| Crystal | Symmetry | Case | Theory | Remark | Surface energy per unit area [J/m2] |
|---|---|---|---|---|---|
| Tl2Pt3Sb2O12 | C2/m | (113) facet | r2SCAN+rVV10 | may be polar | 1.0 |